DFT results

Compound & Space group & System & Method & Remark & Ionization potential [eV] \\
\hline
CdZrN2 & R-3m & (10-10) facet, d_slab = 3.8 Å & PBE & - & 4.42 \\
Hf4S3Se5 & Cm & sheet, 2 layers & HSE06@PBE & - & 6.09 \\
Ga2SeS & - & neutral Se vacancy in a sheet, 36-atom cell & PBE & doubtful & 5.52 \\
Bi2O3 & R-3c & (0001) surface, 9.2 Å film & PBE+D3(BJ) & - & 3.93 \\
GeSiO4 & P21/c & (001) surface, 9.4 Å film & PBEsol & - & 7.21 \\
boron nitride & P-6m2 & 2D form, 4-layer stack & HSE06@PBE & doubtful & 6.68 \\
ordered Sn0.5Ge0.5O2 & I41md & (110) facet, d_slab = 7.0 Å & PBE & - & 7.99 \\
MoSeTe & P-3m1 & sheet, 2 layers & RPBE & - & 3.97 \\
YScAlN3 & P3m1 & (11-20) facet, d_slab = 8.0 Å & HSE06 & - & 3.69 \\
AgGaSbCl & R3m & (11-20) surface, 8.7 Å film & LDA & - & 5.23 \\
rutile GeO2 & P42/mnm & (110) surface, 12.5 Å film & r2SCAN & - & 8.27 \\
ordered Mg0.5Zn0.5S0.5Se0.5 & P3m1 & (11-20) facet, d_slab = 6.0 Å & PBE & - & 6.09 \\